Calculated properties

[r2SCAN meta-GGA] GdNiBC (space group P4/nmm): G-modulus = 88 GPa, Young's modulus E = 225 GPa
[r2SCAN meta-GGA] TbRhBi (space group F-43m): G-modulus = 38 GPa, Young's modulus E = 102 GPa